First-principles data

| Compound | Functional | Remark | Result |
|---|---|---|---|
| Si₀.₃₁₂₅Ge₀.₆₈₇₅/Si₀.₇₁₈₇₅Ge₀.₂₈₁₂₅ heterojunction on a (001) Si₀.₇₅Ge₀.₂₅ substrate | HSE06 + spin-orbit coupling | - | conduction band offset (Si₀.₇₁₈₇₅Ge₀.₂₈₁₂₅ relative to Si₀.₃₁₂₅Ge₀.₆₈₇₅) -0.175 eV; valence band offset (Si₀.₃₁₂₅Ge₀.₆₈₇₅ relative to Si₀.₇₁₈₇₅Ge₀.₂₈₁₂₅) 0.420 eV; calculated energy gap of Si₀.₃₁₂₅Ge₀.₆₈₇₅ 0.771 eV; calculated energy gap of Si₀.₇₁₈₇₅Ge₀.₂₈₁₂₅ 1.02 eV |
| MgS/MgS₀.₈₇₅Te₀.₁₂₅ heterojunction on a (110) GaAs substrate | HSE06 + spin-orbit coupling | - | conduction band offset (MgS₀.₈₇₅Te₀.₁₂₅ relative to MgS) -0.0486 eV; calculated energy gap of MgS 4.53 eV; calculated energy gap of MgS₀.₈₇₅Te₀.₁₂₅ 3.44 eV |
| In₀.₅Ga₀.₅As/InAs₀.₁₂₅P₀.₈₇₅ heterojunction on a (001) InP substrate | HSE06 + spin-orbit coupling | - | conduction band offset (InAs₀.₁₂₅P₀.₈₇₅ relative to In₀.₅Ga₀.₅As) 0.231 eV; valence band offset (In₀.₅Ga₀.₅As relative to InAs₀.₁₂₅P₀.₈₇₅) 0.351 eV; calculated energy gap of In₀.₅Ga₀.₅As 0.652 eV; calculated energy gap of InAs₀.₁₂₅P₀.₈₇₅ 1.23 eV |
| In₀.₈₇₅Ga₀.₁₂₅As₀.₈₇₅Sb₀.₁₂₅/Al₀.₅₆₂₅Ga₀.₄₃₇₅As₀.₄₃₇₅Sb₀.₅₆₂₅ heterojunction on a (001) InP substrate | HSE06 + spin-orbit coupling | - | conduction band offset (Al₀.₅₆₂₅Ga₀.₄₃₇₅As₀.₄₃₇₅Sb₀.₅₆₂₅ relative to In₀.₈₇₅Ga₀.₁₂₅As₀.₈₇₅Sb₀.₁₂₅) 1.19 eV; valence band offset (In₀.₈₇₅Ga₀.₁₂₅As₀.₈₇₅Sb₀.₁₂₅ relative to Al₀.₅₆₂₅Ga₀.₄₃₇₅As₀.₄₃₇₅Sb₀.₅₆₂₅) 0.0682 eV; calculated energy gap of In₀.₈₇₅Ga₀.₁₂₅As₀.₈₇₅Sb₀.₁₂₅ 0.195 eV; calculated energy gap of Al₀.₅₆₂₅Ga₀.₄₃₇₅As₀.₄₃₇₅Sb₀.₅₆₂₅ 1.45 eV |
| Hg0.6875Cd0.3125Te/Hg0.3125Zn0.375Cd0.3125Te on CdTe(001) | HSE06 + spin-orbit coupling | - | conduction band offset (Hg₀.₃₁₂₅Zn₀.₃₇₅Cd₀.₃₁₂₅Te relative to Hg₀.₆₈₇₅Cd₀.₃₁₂₅Te) 0.534 eV; valence band offset (Hg₀.₆₈₇₅Cd₀.₃₁₂₅Te relative to Hg₀.₃₁₂₅Zn₀.₃₇₅Cd₀.₃₁₂₅Te) 0.107 eV; calculated energy gap of Hg₀.₆₈₇₅Cd₀.₃₁₂₅Te 0.105 eV; calculated energy gap of Hg₀.₃₁₂₅Zn₀.₃₇₅Cd₀.₃₁₂₅Te 0.746 eV |
| In₀.₄₃₇₅Ga₀.₅₆₂₅As/In₀.₃₇₅Al₀.₆₂₅As₀.₅Sb₀.₅ heterojunction on a (001) In₀.₅Al₀.₅As substrate | HSE06 + spin-orbit coupling | - | conduction band offset (In₀.₃₇₅Al₀.₆₂₅As₀.₅Sb₀.₅ relative to In₀.₄₃₇₅Ga₀.₅₆₂₅As) 0.926 eV; valence band offset (In₀.₄₃₇₅Ga₀.₅₆₂₅As relative to In₀.₃₇₅Al₀.₆₂₅As₀.₅Sb₀.₅) -0.308 eV; calculated energy gap of In₀.₄₃₇₅Ga₀.₅₆₂₅As 0.645 eV; calculated energy gap of In₀.₃₇₅Al₀.₆₂₅As₀.₅Sb₀.₅ 1.26 eV |
| In₀.₅₆₂₅Al₀.₁₈₇₅Ga₀.₂₅As/In₀.₃₁₂₅Al₀.₆₈₇₅As₀.₈₇₅Sb₀.₁₂₅ heterojunction on a (001) InP substrate | HSE06 + spin-orbit coupling | - | conduction band offset (In₀.₃₁₂₅Al₀.₆₈₇₅As₀.₈₇₅Sb₀.₁₂₅ relative to In₀.₅₆₂₅Al₀.₁₈₇₅Ga₀.₂₅As) 0.607 eV; valence band offset (In₀.₅₆₂₅Al₀.₁₈₇₅Ga₀.₂₅As relative to In₀.₃₁₂₅Al₀.₆₈₇₅As₀.₈₇₅Sb₀.₁₂₅) 0.0464 eV; calculated energy gap of In₀.₅₆₂₅Al₀.₁₈₇₅Ga₀.₂₅As 0.882 eV; calculated energy gap of In₀.₃₁₂₅Al₀.₆₈₇₅As₀.₈₇₅Sb₀.₁₂₅ 1.53 eV |
| In₀.₈₇₅Ga₀.₁₂₅As/In₀.₂₅Al₀.₇₅As₀.₄₃₇₅Sb₀.₅₆₂₅ heterojunction on a (001) In₀.₆₂₅Al₀.₃₇₅As substrate | HSE06 + spin-orbit coupling | - | conduction band offset (In₀.₂₅Al₀.₇₅As₀.₄₃₇₅Sb₀.₅₆₂₅ relative to In₀.₈₇₅Ga₀.₁₂₅As) 1.19 eV; valence band offset (In₀.₈₇₅Ga₀.₁₂₅As relative to In₀.₂₅Al₀.₇₅As₀.₄₃₇₅Sb₀.₅₆₂₅) -0.124 eV; calculated energy gap of In₀.₈₇₅Ga₀.₁₂₅As 0.362 eV; calculated energy gap of In₀.₂₅Al₀.₇₅As₀.₄₃₇₅Sb₀.₅₆₂₅ 1.43 eV |
| Zn0.4375Cd0.5625Se/Zn0.125Mg0.875Se0.75Te0.25 on InP(001) | HSE06 + spin-orbit coupling | - | conduction band offset (Zn₀.₁₂₅Mg₀.₈₇₅Se₀.₇₅Te₀.₂₅ relative to Zn₀.₄₃₇₅Cd₀.₅₆₂₅Se) 0.899 eV; valence band offset (Zn₀.₄₃₇₅Cd₀.₅₆₂₅Se relative to Zn₀.₁₂₅Mg₀.₈₇₅Se₀.₇₅Te₀.₂₅) 0.131 eV; calculated energy gap of Zn₀.₄₃₇₅Cd₀.₅₆₂₅Se 1.68 eV; calculated energy gap of Zn₀.₁₂₅Mg₀.₈₇₅Se₀.₇₅Te₀.₂₅ 2.71 eV |
| Zn₀.₅Cd₀.₅Se/Zn₀.₂₅Mg₀.₇₅Se₀.₈₇₅Te₀.₁₂₅ heterojunction on a (001) Zn₀.₆₂₅Cd₀.₃₇₅Se substrate | HSE06 + spin-orbit coupling | - | conduction band offset (Zn₀.₂₅Mg₀.₇₅Se₀.₈₇₅Te₀.₁₂₅ relative to Zn₀.₅Cd₀.₅Se) 0.733 eV; valence band offset (Zn₀.₅Cd₀.₅Se relative to Zn₀.₂₅Mg₀.₇₅Se₀.₈₇₅Te₀.₁₂₅) 0.284 eV; calculated energy gap of Zn₀.₅Cd₀.₅Se 1.74 eV; calculated energy gap of Zn₀.₂₅Mg₀.₇₅Se₀.₈₇₅Te₀.₁₂₅ 2.76 eV |
| In₀.₁₂₅Ga₀.₈₇₅As/Al₀.₁₈₇₅Ga₀.₈₁₂₅As heterojunction on a (001) GaAs substrate | HSE06 + spin-orbit coupling | - | conduction band offset (Al₀.₁₈₇₅Ga₀.₈₁₂₅As relative to In₀.₁₂₅Ga₀.₈₇₅As) 0.275 eV; valence band offset (In₀.₁₂₅Ga₀.₈₇₅As relative to Al₀.₁₈₇₅Ga₀.₈₁₂₅As) 0.169 eV; calculated energy gap of In₀.₁₂₅Ga₀.₈₇₅As 1.09 eV; calculated energy gap of Al₀.₁₈₇₅Ga₀.₈₁₂₅As 1.53 eV |
| Ge/MgS0.5Se0.5 on GaAs(110) | HSE06 + spin-orbit coupling | this method failed a lab check: barrier for electrons | conduction band offset (MgS₀.₅Se₀.₅ relative to Ge) 0.450 eV |
| InAs₀.₈₇₅Sb₀.₁₂₅/AlAs₀.₁₈₇₅Sb₀.₈₁₂₅ heterojunction on a (001) InAs substrate | HSE06 + spin-orbit coupling | - | conduction band offset (AlAs₀.₁₈₇₅Sb₀.₈₁₂₅ relative to InAs₀.₈₇₅Sb₀.₁₂₅) 1.27 eV; valence band offset (InAs₀.₈₇₅Sb₀.₁₂₅ relative to AlAs₀.₁₈₇₅Sb₀.₈₁₂₅) 0.0610 eV; calculated energy gap of InAs₀.₈₇₅Sb₀.₁₂₅ 0.136 eV; calculated energy gap of AlAs₀.₁₈₇₅Sb₀.₈₁₂₅ 1.47 eV |
| In0.1875Ga0.8125As0.625Sb0.375/In0.0625Al0.5625Ga0.375As0.4375Sb0.5625 on InP(001) | HSE06 + spin-orbit coupling | - | conduction band offset (In₀.₀₆₂₅Al₀.₅₆₂₅Ga₀.₃₇₅As₀.₄₃₇₅Sb₀.₅₆₂₅ relative to In₀.₁₈₇₅Ga₀.₈₁₂₅As₀.₆₂₅Sb₀.₃₇₅) 0.711 eV; valence band offset (In₀.₁₈₇₅Ga₀.₈₁₂₅As₀.₆₂₅Sb₀.₃₇₅ relative to In₀.₀₆₂₅Al₀.₅₆₂₅Ga₀.₃₇₅As₀.₄₃₇₅Sb₀.₅₆₂₅) 0.132 eV; calculated energy gap of In₀.₁₈₇₅Ga₀.₈₁₂₅As₀.₆₂₅Sb₀.₃₇₅ 0.552 eV; calculated energy gap of In₀.₀₆₂₅Al₀.₅₆₂₅Ga₀.₃₇₅As₀.₄₃₇₅Sb₀.₅₆₂₅ 1.40 eV |
| Mg₀.₁₂₅Zn₀.₈₇₅O/Cd₀.₁₈₇₅Zn₀.₈₁₂₅O heterojunction on a (0001) Cd₀.₂₅Zn₀.₇₅O substrate | HSE06 + spin-orbit coupling | - | conduction band offset (Cd₀.₁₈₇₅Zn₀.₈₁₂₅O relative to Mg₀.₁₂₅Zn₀.₈₇₅O) -0.553 eV; calculated energy gap of Mg₀.₁₂₅Zn₀.₈₇₅O 2.75 eV; calculated energy gap of Cd₀.₁₈₇₅Zn₀.₈₁₂₅O 1.97 eV |
| In₀.₇₅Al₀.₂₅As/AlSb heterojunction on a (001) In₀.₇₅Al₀.₂₅As substrate | HSE06 + spin-orbit coupling | - | conduction band offset (AlSb relative to In₀.₇₅Al₀.₂₅As) 0.884 eV; valence band offset (In₀.₇₅Al₀.₂₅As relative to AlSb) -0.491 eV; calculated energy gap of In₀.₇₅Al₀.₂₅As 0.851 eV; calculated energy gap of AlSb 1.24 eV |